Within HSE06 ΔSCF on r2SCAN+rVV10 geometries, a Nb atom (bonded to 5 Cl, and to O of the surface) of intact adsorbed NbCl5 on hydroxylated (0001) surface of α-Al2O3 with a bridging OH density of 15.3 nm⁻² (θ = 0.73 nm⁻²) (remark: not checked against measurements; a bond of the surface opens; less sure, as electrons probably drifted into a level that the hole pulls down; less sure for a transition metal in a compound) is found to have a Nb 3d5/2 chemical shift referenced to the niobium atom bonded to 5 Cl in the free NbCl5 molecule of -2.44 eV.